Calculated properties

Formula & Space group & System & Theory & Binding energy of one added H atom [eV] & Volume that one added H atom takes up [Å³] & Change of the cell's net moment with one H atom added [μB] \\
\hline
Zr5In12Sn3 & I4/m & interstitial H & DFT (LDA) & -0.44 & 4.3 & 0.00 \\
Al$_2$SbAs & #122 & interstitial H atom ($\mathrm{H_{i}}$) & r²SCAN+rVV10 & -1.51 & 1.2 & 0.00 \\
HfTi2N3 & I4/mmm & interstitial H & DFT-r2SCAN & -2.04 & 3.3 & 0.00 \\
W2Ru5BeB2 & P4/mbm & interstitial H & DFT-r2SCAN & -0.21 & 2.4 & 0.00 \\